Simulation summary

Compound; System; Functional; Remark; Energy change on moving the solute from a substitutional site in bulk Ru to the segregation site [eV]
Mg solute at the (11-24)[1-100] symmetrical tilt grain boundary in hcp Ru; substituting on the most open Ru site, one solute atom per 0.65 nm²; r2SCAN meta-GGA; this method missed its lab check; -1.04